Computed values

## rhombohedral Hf₄TeS₃H₄Br₄ in R3m
rev-vdW-DF2 results
energy of mixing from HfSHBr and HfTeHBr in the R3m structure: 5.106 meV/atom

## Hf4Te3SH4Br4 in R3m
r2SCAN+rVV10 results
remark: doubtful: it includes the strain energy of another functional's geometry
energy of mixing from HfSHBr and HfTeHBr in the R3m structure: 2.308 meV/atom